When the (110) surface of CaMg8Ni4 (space group I4/mmm) (no spin) is calculated with r2SCAN, the specific surface energy is 0.95 J/m².
We ran r²SCAN+U on Gd₂Mo₂O₇ (space group I4₁/a, No. 88) and found that its shear modulus is 89 GPa and its modulus of elasticity in tension is 233 GPa.
We ran r2SCAN on InS₃Y (space group Pnma, No. 62) and found that its B0 is 78 GPa.
When NbPd₃Ta₂ (space group Pmma, No. 51) is calculated with r2SCAN, the total magnetic moment per atom is 0.00 Bohr magnetons per atom.
When RbTmW2O8 (space group C2/c) is calculated with HSE06 (remark: 4f moments left out), the total magnetic moment per atom is 0.00 Bohr magnetons per atom.
When HfSeTa(001) surface (space group P4/nmm, No. 129) is calculated with optB86b-vdW, the specific surface energy is 0.29 J/m².
When Ge₃Te₄ (space group R3̄m, No. 166) is calculated with r²SCAN+rVV10, the shear modulus is 8 GPa and the modulus of elasticity in tension is 24 GPa.
When HgTh₂ (space group I4/mcm, No. 140) is calculated with r2SCAN, the B0 is 74 GPa.
We ran r²SCAN+rVV10 on Ni5SbTe2 (space group I4/mmm) and found that its degree of elongation of the equilibrium particle shape is 1, its flatness of the crystal's equilibrium form is 4.01, its percentage of total facet area from the dominant form in the equilibrium morphology is 65 %, its Wulff-averaged surface energy is 0.552 J/m², its formation energy at a particle size of 5 nm is -0.091 eV per atom and its sphericity of the Wulff shape is 0.69.
When Li₅Nb₆O₁₈ (space group P1, No. 1) is calculated with HSE06, the average volume per atom is 11.0 A^3/atom.
When dibromodichlorosilane(101̄) surface (space group P2₁/c, No. 14) is calculated with r²SCAN+rVV10, the specific surface energy is 0.10 J/m².
We ran r2SCAN on the (100) surface of Ta4Fe2N (space group Fd-3m) and found that its specific surface energy is 3.26 J/m².